Within PBEsol, a bcc Mo bicrystal with Ga at its Σ3 (110) twist boundary (area per solute atom of 0.84 nm²) (remark: the same calculation in r2SCAN missed its lab check) is found to have a minimum segregation energy over all sites, relative to a substitutional site in bulk Mo (negative if bound) of -0.09 eV.